beryllium-doped GaAs (F-43m) with a dopant concentration of 6.9×10²⁰ atoms/cm³ (3.12% of the gallium replaced), periodic neutral impurities, r2SCAN lattice of the undoped host, spin-orbit coupling neglected by LAK on r2SCAN geometries (remark: not checked against measurements) → Fermi level below the valence band edge (undoped host with as many holes in rigid bands) 0.222 eV, density of states at the Fermi level (undoped host with as many holes in rigid bands) 4.9e+21 per eV per cm³
boron-doped SiGe (F-43m) with a dopant concentration of 3.7×10²⁰ atoms/cm³ (1.56% of the germanium replaced), chemically ordered alloy, periodic neutral impurities, r2SCAN lattice of the undoped host, spin-orbit coupling neglected by TASK on r2SCAN geometries (remark: not checked against measurements) → Fermi level below the valence band edge (undoped host with as many holes in rigid bands) 0.213 eV, density of states at the Fermi level (undoped host with as many holes in rigid bands) 2.7e+21 per eV per cm³
cadmium-doped InAs (F-43m) with a dopant concentration of 2.8×10²⁰ atoms/cm³ (1.56% of the indium replaced), neutral dopants in a periodic supercell, lattice constants fixed at the undoped r2SCAN+rVV10 values, without SOC by LAK on r2SCAN geometries (remark: not checked against measurements) → Fermi level below the valence band edge (undoped host with as many holes in jellium) 0.111 eV
Si (Fd-3m) with Ga on 0.781% of the Si sites (3.9×10²⁰ cm⁻³), periodic array of neutral dopants, at the undoped r2SCAN lattice, no spin-orbit coupling by TASK on r2SCAN geometries (remark: not checked against measurements) → Fermi level below the valence band edge (undoped host with as many holes in jellium) 0.187 eV
germanium-doped GaAs (F-43m) with a dopant concentration of 6.9×10²⁰ atoms/cm³ (3.12% of the arsenic replaced), periodic neutral impurities, r2SCAN lattice of the undoped host, spin-orbit coupling neglected by TASK on r2SCAN geometries (remark: not checked against measurements) → Fermi level below the valence band edge (undoped host with as many holes in jellium) 0.235 eV
cadmium-doped InAs (F-43m) with a dopant concentration of 5.6×10²⁰ atoms/cm³ (3.12% of the indium replaced), neutral dopants in a periodic supercell, lattice constants fixed at the undoped r2SCAN+rVV10 values, without SOC by r2SCAN meta-GGA (remark: not checked against measurements) → Fermi level below the valence band edge (undoped host with as many holes in rigid bands) 0.182 eV, density of states at the Fermi level (undoped host with as many holes in rigid bands) 4.7e+21 per eV per cm³
silicon-doped GaAs (F-43m) with a dopant concentration of 6.9×10²⁰ atoms/cm³ (3.12% of the arsenic replaced), periodic neutral impurities, r2SCAN lattice of the undoped host, spin-orbit coupling neglected by r2SCAN meta-GGA (remark: not checked against measurements) → Fermi level below the valence band edge 0.217 eV, Fermi level below the conduction band edge 1.133 eV
Ge (Fd-3m) with Ga on 3.12% of the Ge sites (1.4×10²¹ cm⁻³), periodic array of neutral dopants, at the undoped r2SCAN lattice, no spin-orbit coupling, conduction band edge taken at L by LAK on r2SCAN geometries (remark: not checked against measurements) → Fermi level below the valence band edge (undoped host with as many holes in jellium) 0.484 eV
1.85 at.% B-substituted Ge (Fd-3m, impurity density 8.1×10²⁰ cm⁻³), periodic arrangement of neutral dopant atoms, undoped bulk r2SCAN cell dimensions, without spin-orbit coupling, E_CBM evaluated at L by r2SCAN meta-GGA (remark: not checked against measurements) → Fermi level below the valence band edge (undoped host with as many holes in jellium) 0.363 eV
P-doped 2H-WSe2 (P63/mmc) with 1.56% of Se sites substituted (5.0×10²⁰ cm⁻³), bulk layered structure, periodically repeated neutral impurities, r2SCAN+rVV10 lattice of the pure host, spin-orbit coupling not included by r2SCAN on r2SCAN+rVV10 geometries (remark: not checked against measurements) → Fermi level below the valence band edge (undoped host with as many holes in rigid bands) 0.258 eV, density of states at the Fermi level (undoped host with as many holes in rigid bands) 4.2e+21 per eV per cm³
InAs (F-43m) with Ge on 1.56% of the As sites (2.8×10²⁰ cm⁻³), periodic array of neutral dopants, at the undoped r2SCAN+rVV10 lattice, no spin-orbit coupling by TASK on r2SCAN geometries (remark: not checked against measurements) → Fermi level below the valence band edge (undoped host with as many holes in rigid bands) 0.119 eV, density of states at the Fermi level (undoped host with as many holes in rigid bands) 3.6e+21 per eV per cm³
F-43m 3C-SiC with B impurities filling 3.12% of the Si sites (N_B = 1.5×10²¹ cm⁻³), periodic neutral impurities, r2SCAN lattice of the undoped host, spin-orbit coupling neglected by TASK on r2SCAN geometries (remark: not checked against measurements) → Fermi level below the valence band edge 0.165 eV, Fermi level below the conduction band edge 2.132 eV
2H-MoTe2 (P63/mmc) with Ta on 3.12% of the Mo sites (4.1×10²⁰ cm⁻³), bulk layered crystal, periodic array of neutral dopants, at the undoped r2SCAN+rVV10 lattice, no spin-orbit coupling by LAK on r2SCAN+rVV10 geometries (remark: not checked against measurements; the sampled k-points may miss some valleys) → Fermi level below the valence band edge 0.075 eV, Fermi level below the conduction band edge 0.998 eV
1.56 at.% B-substituted Si (Fd-3m, impurity density 7.7×10²⁰ cm⁻³), periodic neutral impurities, r2SCAN lattice of the undoped host, spin-orbit coupling neglected by LAK on r2SCAN geometries (remark: not checked against measurements) → Fermi level below the valence band edge (undoped host with as many holes in jellium) 0.254 eV
1.85 at.% Al-substituted Si (Fd-3m, impurity density 9.2×10²⁰ cm⁻³), periodic neutral impurities, r2SCAN lattice of the undoped host, spin-orbit coupling neglected by HSE06 on r2SCAN geometries (remark: not checked against measurements) → Fermi level below the valence band edge 0.286 eV, Fermi level below the conduction band edge 1.291 eV
Si3Ge (P-4m2) with In on 2.08% of the Ge sites (2.5×10²⁰ cm⁻³), ordered alloy, periodic array of neutral dopants, at the undoped r2SCAN lattice, no spin-orbit coupling by TASK on r2SCAN geometries (remark: not checked against measurements) → Fermi level below the valence band edge (undoped host with as many holes in jellium) 0.164 eV